Q: What does DLPNO-CCSD(T)/CBS//B3LYP-D4 plus ωB97M-V/SMD solvation give for the reaction SiF3-SiH2OH + OH⁻ (Si-Si cleavage, aqueous, Si cluster model) (3 further explicit waters, etchant at 1 mol/L, associative path) (remark: this method missed its lab check)?
A: The free energy of the product complex with respect to the isolated reactants at 25 °C is -195.4 kJ/mol.

Q: What does DFT-PBEsol give for perovskite-type SrTiO3 in which bismuth replaces 1 of the strontium atoms and scandium replaces 1 of the titanium atoms in 8 formula units (one quasi-random cell, stress-free, space group R3, pseudocubic axes a ≤ b ≤ c) (remark: the same calculation in r2SCAN+rVV10 missed its lab check; the cell is polar, so this may be a frozen ferroelectric's response; omits the quantum motion that keeps real SrTiO3 non-polar)?
A: The polar soft-mode frequency ωSM along a is 51 cm⁻¹, the soft-mode frequency along the b axis is 51 cm⁻¹, the soft TO mode frequency for E ∥ c is 51 cm⁻¹, the soft-mode fraction of the ionic dielectric constant along a is 0.15, the proportion of the ionic dielectric response along b arising from the soft phonon is 0.15 and the fraction of the c-axis ionic permittivity due to the soft mode is 0.15.

Task: estimate the hybrid DFT (HSE06) result for the O–Hf complex (O_i–Hf_Y) in cubic Y2O3 (in its lowest form at each charge) (remark: not checked against measurements).
Answer: (+1/-1) defect level above the top of the valence band 1.85 eV, pressure coefficient of the (+1/-1) transition level relative to the valence band maximum 1 meV/GPa and pressure coefficient of the (+1/-1) transition level relative to the conduction band, as depth below the CBM 28 meV/GPa

Task: estimate the r2SCAN+rVV10 result for the reaction Si-H* + Al(acac)3 → Si-Al(acac)2* + Hacac (ligand exchange on a hydrogen-ended surface) on dimerized silicon (100)-(2×1) with one Si–H bond per dimer atom (1.18 nm² cell) (remark: its k-points omit Γ, so the gap may be too wide).
Answer: vacuum-aligned highest occupied eigenvalue of the initial slab -5.26 eV, vacuum-aligned lowest empty level of the slab before the surface reaction -3.56 eV, highest occupied level of the slab relative to the vacuum level after the reaction and removal of any gaseous product -3.98 eV and slab ε_LUMO referenced to the vacuum level (after the step, any evolved gas removed) -2.29 eV

Task: estimate the rev-vdW-DF2 result for SiH4(ads) → SiH3(ads) + H(ads) on Mo(321) at a Cl precoverage of 7.2 nm⁻² (1.11 nm² cell) (remark: this method missed its lab check on clean surfaces' barriers; an adsorbed state may be short-lived; it may split as it lands).
Answer: activation energy from the adsorbed reactant 0.01 eV

Task: estimate the DFT (r2SCAN) result for an O atom (bonded to 1 Ga and 2 Zn; 3.14 Å from the defect) at interstitial H (charge -1; as H on metal; nearest metals Zn at 1.6 Å, Zn at 1.8 Å, Zn at 2.9 Å, In at 3.3 Å and Ga at 3.5 Å) in amorphous phase of In-Ga-Zn-O with 1:2:1 cation stoichiometry (remark: such values missed their lab check; a learned potential made the glass; usually not the lowest form at this charge; includes a lasting rearrangement of the glass).
Answer: ¹⁷O C_Q 4.19 MHz and EFG asymmetry parameter η 0.47

Task: estimate the harmonic transition-state theory on rev-vdW-DF2 result for the reaction SiH3Cl* → SiH2Cl* + H* on Si-terminated PtSi(011) (axes b < a < c) precovered with 3.8 CH3 per nm² (1.58 nm² cell) (remark: this method missed its lab check on clean surfaces' barriers; any barrier to entering the layer is left out).
Answer: decadic logarithm of the reactive sticking coefficient at 300 °C in the absence of blocking by the layer -2.1

Task: estimate the DFT (r2SCAN) result for the vacancy–Ta complex (V_Zr–Ta_Hf) in ordered Hf0.5Zr0.5O2 (No. 7) (an ordered alloy, in its lowest form at each charge) (remark: the supercell may bias an open shell's anisotropy; not checked against measurements).
Answer: lowest principal elastic dipole moment at charge -4 and EF = Ev (positive sign: defect expands the lattice) 1.0 eV, intermediate principal value of the elastic dipole tensor (positive = expansive) for charge state -4, Fermi level at the VBM 15.9 eV and maximum principal elastic dipole, charge -4, EF − E_VBM = 0 (positive for expansion) 18.3 eV

Q: What does PBE0-D3(BJ)//ωB97X-D3(BJ) give for the gas-phase reaction HfCp2Cl2 + cyclo[CH2SiH2CH2SiH2] → Hf(CH2SiH2CH2SiH2(cyclo[CHCHCHCHCH]))CpCl2 (second reactant: a molecular model of a carbosilane ring of two Si; surface modeled: a low-k organosilicate) (remark: not checked against measurements; another of the model's groups binds in the highest saddle, which may lie too low)?
A: The activation enthalpy ΔH‡ at 298 K for the singlet pathway from isolated reactants is 189.0 kJ/mol.

Task: estimate the DFT (r2SCAN) result for the vacancy–N complex (V_S–N_S) in 2H-WS2 (No. 194) (2H polytype, at the measured lattice, charge -1, C1 symmetry, local vibrational mode: the highest of 4, mainly a stretch of W-N).
Answer: harmonic ¹⁴N → ¹⁵N isotope shift for the defect N atom -19.4 cm⁻¹

Q: What does PBEsol on r2SCAN geometries give for vacancy-assisted Rh migration in intermetallic RuTi (No. 221) (starting from Rh on Ti's site and a vacancy of Ti, whose lowest pair has Rh moved to Ru's site) (remark: not checked against measurements; the host rearranges differently round the pair and the lone vacancy)?
A: The Eb(solute–vacancy), with Eb > 0 for attraction is -0.01 eV.

Q: What does r2SCAN molecular dynamics give for the recoil ejection of ZrF2 from the surface of fluorinated monoclinic ZrO2(001), with 7.5 bridging F per nm² (kick along the outward normal to the group ZrF2 as a whole with ligands that it shared with its neighbours, which has 4 Zr-O and 2 F-Zr bonds to the surface and whose Zr lies 1.14 Å below the highest atom, 1.07 nm² cell at 0 K, one trajectory after a recoil of 13.88 eV, the departing fragment being the kicked atoms with any ligands that hung on them, less any that have broken away)?
A: The perpendicular kinetic energy of the ejecting fragment, t = 13.13 fs is 11.38 eV, the perpendicular kinetic energy of the ejecting fragment, t = 24.28 fs is 8.86 eV, the perpendicular kinetic energy of the ejecting fragment, t = 39.28 fs is 6.59 eV, the perpendicular kinetic energy of the ejecting fragment, t = 56.26 fs is 4.93 eV, the perpendicular kinetic energy of the ejecting fragment, t = 76.46 fs is 3.28 eV and the perpendicular kinetic energy of the ejecting fragment, t = 102.79 fs is 2.12 eV.

Q: What does PBE0-D3(BJ)/SMD//B3LYP-D4 give for the aqueous cleavage of the Si-N bond of SiF2-NH in the ring SiF2NH(SiH2NH) (a cluster model of silicon nitride) by water (3 further explicit waters, in pure water, associative path) (remark: this method missed its lab check; ωB97M-V's Si-N barriers are far below those from measured etch rates)?
A: The effective activation Gibbs energy at 25 °C (maximum rise above the lowest preceding minimum, reactants included) is 29.0 kJ/mol and the log10 of the pseudo-first-order Eyring rate constant per bond in s⁻¹ at 25 °C in pure water is 7.7.

Q: What does RPBE//rev-vdW-DF2 give for the reaction Al(C2H5)3(g) + 1/2 [NiCl2]2(g) → Ni(s) + Al(C2H5)Cl2(g) + C2H4(g) + C2H6(g) (remark: this method missed its lab check, putting depositions too far uphill)?
A: The reaction energy from total electronic energies is -2.83 eV, the ΔG_rxn (200 °C, each gas at 1 bar) is -3.66 eV, the ΔG_rxn (300 °C, each gas at 1 bar) is -3.82 eV and the ΔG_rxn (400 °C, each gas at 1 bar) is -3.97 eV.

Q: What does r2SCAN molecular dynamics give for the recoil ejection of SiF(NH2)2 from the surface of a-Si3N4 with NH2 and NH (reconstructed) + 5.2 HF nm⁻² (kick along the outward normal to the group SiF(NH2)2 as a whole, which has 1 Si-N bond to the surface and whose Si lies 1.87 Å below the highest atom, 1.16 nm² cell at 0 K, one trajectory after a recoil of 11.61 eV) (remark: a learned potential made the glass)?
A: The maximum attractive force on the departing SiF(NH2)2 is 4.53 eV/Å, the SiF(NH2)2 height relative to its initial position at maximum force is 0.820 angstrom, the SiF(NH2)2 exit angle relative to the normal as it clears the surface is 20 deg, the E_trans,∥(SiF(NH2)2) on clearing the surface is 0.14 eV, the internal kinetic energy of SiF(NH2)2 at the moment of escape is 0.57 eV and the total kinetic energy of the slab atoms at the moment the SiF(NH2)2 comes clear is 0.99 eV.

Task: estimate the DFT (r2SCAN) result for the Te–C complex (Te_As–C_As) in zinc-blende AlAs (No. 216) (charge 0, Cs symmetry, local vibrational mode: the highest of 13 found about its light atoms, mainly a stretch of Al-C) (remark: further local modes may be missing).
Answer: harmonic isotope shift ν(¹³C) − ν(¹²C) for substitution of the defect C atom -20.7 cm⁻¹

Q: What does DFT (r2SCAN) give for an O atom (bonded to 4 In; 3.36 Å from the defect) at interstitial H (charge +1; as a hydroxyl; nearest metals In at 2.5 Å, In at 2.5 Å, In at 2.6 Å, In at 3.1 Å and Ga at 3.3 Å) in amorphous phase of In-Ga-Zn-O with 3:2:1 cation stoichiometry (remark: such values missed their lab check; a learned potential made the glass)?
A: The ¹⁷O C_Q is 2.17 MHz and the EFG asymmetry parameter η is 0.42.

Task: estimate the ωB97X-D3(BJ) result for the reactant complex of the gas-phase protolysis Ta((CH3)3CN)(N(CH3)2)3 + H2O2 → Ta((CH3)3CN)(N(CH3)2)2(OOH) + HN(CH3)2 (singlet).
Answer: entropy change from the isolated reactants at 298 K and 1 bar -171.8 J/(mol K) and q_Hirshfeld (first reactant fragment) -0.01 e

Q: What does r2SCAN+rVV10 give for a loss peak (mostly the O-H stretch of weakly hydrogen-bonded OH bonded to Si) in the infrared difference spectrum (after less before, reacting groups only, field normal to the surface, 20 cm-1 line width) of the step O-H* + O-Ru(EtCp)* → (O)2Ru* + EtCpH (earlier: Ru(EtCp)(dmpd) binds at O-H and loses dmpd as Hdmpd; dmpd = 2,4-dimethylpentadienyl) on amorphous SiO2 with 4.1 OH/nm² (1.5 nm² cell) (remark: such values missed their lab check in r2SCAN+rVV10; one small patch, and a learned potential made the glass; the product may have lower forms)?
A: The harm. freq. is 3745 cm⁻¹.

Task: estimate the HSE06 on r2SCAN geometries result for an O atom (bonded to 2 Ga and 1 Zn; 3.52 Å from the defect) at interstitial H (charge -1; as a hydroxyl; nearest metals Ga at 2.4 Å, Ga at 2.6 Å, Ga at 2.9 Å, Zn at 3.0 Å and Ga at 3.1 Å) in amorphous ternary oxide containing gallium and zinc in a mole ratio of 2 to 1 (remark: such values missed their lab check; a learned potential made the glass; metals trap two of the electrons).
Answer: ¹⁷O C_Q 4.88 MHz

Q: What does transition-state theory on r2SCAN+rVV10 with RPBE's prefactor give for a single Sn atom adsorbed at an A-type, square-microfaceted step of Co(0001) (remark: this method missed its lab check on barriers; the prefactor is assumed, and may be tenfold off)?
A: The Γex per path for step descent at 25 °C is 170000 s⁻¹, the Γex per path for step descent at 100 °C is 3.6e+06 s⁻¹, the Γex per path for step descent at 250 °C is 1.2e+08 s⁻¹ and the Γex per path for step descent at 400 °C is 8.1e+08 s⁻¹.

Task: estimate the DFT (r2SCAN) result for H_i near the interface between amorphous Al2O3 and β-Ga2O3(-201) (0.2 Å into the β-Ga2O3 from interface 1, bonded to 1 O at charge +1, bonded to 3 Al at charge -1, Fermi level at the VBM of β-Ga2O3, against H2 molecules) (remark: one site in one model; its depth differs with its charge; not checked against measurements).
Answer: formation energy of the defect with charge q = +1 -2.48 eV

Q: What does HSE06 on r2SCAN geometries give for a Ga atom (bonded to 4 O; 2.39 Å from the defect) at interstitial H (charge -1; as H on metal; nearest metals Zn at 1.6 Å, Ga at 1.8 Å, Ga at 2.4 Å, Ga at 2.8 Å and Ga at 2.9 Å) in amorphous phase of In-Ga-Zn-O with 1:4:1 cation stoichiometry (remark: such values missed their lab check; a learned potential made the glass; usually not the lowest form at this charge; includes a lasting rearrangement of the glass)?
A: The ⁷¹Ga quadrupole coupling C_Q (eQV_zz/h) is -6.9 MHz.

Task: estimate the r2SCAN+rVV10 result for the band of the O-H stretch of weakly hydrogen-bonded OH bonded to two Zn (one mode per cell) at the reacting site after the step O-AlCl2* + H2O → O-AlCl(OH)* + HCl (earlier: AlCl3 monomer binds at O-H and loses Cl as HCl) on amorphous InGaZnO4 with 6.9 OH per nm² (1.2 nm² cell) (remark: one small patch, and a learned potential made the glass; noisy force constants; the product may have lower forms).
Answer: bond-parallel Cartesian force constant k∥ between the two bonded atoms 47.9 eV/Å²